compound & case & theory & remark & defect-induced thermal resistivity at room temperature [m K/kW] \\
\hline
beta-Si$_3$N$_4$ & S atom occupying a N lattice site (SN), isotropic average, 1 × 10²⁰ cm⁻³ defects of charge +1 at the N(2c) site on the C$_3$ axis, excluding scattering by free carriers & HSE06 (partly with r2SCAN force constants) + T-matrix and Boltzmann transport & the same calculation in r2SCAN missed its lab check on dopants that give free carriers; the defect's scattering is probably a little low; this method makes the pure crystal's conductivity far too high & 3.2 \\